DFT results

| Compound | System | Functional | Remark | Result |
|---|---|---|---|---|
| hydroxylated α-Al2O3(0001) (15.3 bridging OH per nm²) with adsorbed HNCO | intact molecule, surface coverage 0.73 nm^-2 | ωB97M-V//r2SCAN+rVV10 | not checked against measurements | energy of adsorption, negative when adsorption is favorable -0.61 eV |
| atomic F adsorbed on Si(111), with one OH on each top Si atom | adsorbate density 0.87 nm^-2 | RPBE-D3//r2SCAN+rVV10 | not checked against measurements; an idealized termination; a bond of the surface opens | energy of adsorption, negative when adsorption is favorable -3.52 eV; E_ads (vs. ½ F2) -2.54 eV |
| C2H2* on C-precovered Ir(111), 3.9 C nm⁻² | cell cross-section 1.03 nm^2 | optB88-vdW//rev-vdW-DF2 | the same calculation in rev-vdW-DF2 missed its lab check on clean surfaces; the search may have missed a lower arrangement of the layer | Ead (negative = bound) -2.38 eV; ΔΔE_ads vs. clean surface (positive = weaker binding) 0.51 eV |
| acetylacetone (enol) adsorbed on amorphous SiO2 with 4.1 OH per nm² | intact molecule, surface coverage 0.69 nm^-2 | r2SCAN+rVV10 | this method missed its lab check; one small patch, and a learned potential made the glass; the surface is metastable, as it has a lower form | energy of adsorption, negative when adsorption is favorable -1.15 eV |
| adsorbed O3 on fluorinated monoclinic-phase HfO2(001) with a bridging F density of 7.6 nm⁻² | intact molecule, surface coverage 0.95 nm^-2 | rev-vdW-DF2//r2SCAN+rVV10 | not checked against measurements; one of several forms of this termination; the surface is metastable, as it has a lower form | energy of adsorption, negative when adsorption is favorable -0.60 eV |
| HI* on I-precovered Mo(110), 6.2 I nm⁻² | cell cross-section 1.12 nm^2 | RPBE//rev-vdW-DF2 | the same calculation in rev-vdW-DF2 missed its lab check on clean surfaces | Ead (negative = bound) 0.63 eV |
| trifluoroacetylacetone (enol) adsorbed on bare anatase TiO2(101) | intact molecule, surface coverage 0.86 nm^-2 | rev-vdW-DF2//r2SCAN+rVV10 | not checked against measurements | energy of adsorption, negative when adsorption is favorable -1.01 eV |
| EtCpH/Rh(211) | EtCpH: 1-ethylcyclopentadiene | r2SCAN+rVV10//rev-vdW-DF2 | the same calculation in rev-vdW-DF2 missed its lab check; the slab's lower magnetic state isn't used | Ead (negative = bound) -3.35 eV; reaction energy of formation from gaseous CH4 and gaseous H2 4.67 eV |
| HexSH adsorbed on Ru(0001), with a full layer of H in fcc hollows | intact molecule, surface coverage 0.99 nm^-2 | rev-vdW-DF2 | not checked against measurements | energy of adsorption, negative when adsorption is favorable -0.70 eV |
| HfCl4 adsorbed on amorphous Si3N4 with 4.3 F and 4.3 NH per nm² | coverage 0.86 per nm², intact | rev-vdW-DF2//r2SCAN+rVV10 | not checked against measurements; one small patch, and a learned potential made the glass; the surface is metastable, as it has a lower form | energy of adsorption, negative when adsorption is favorable -0.80 eV |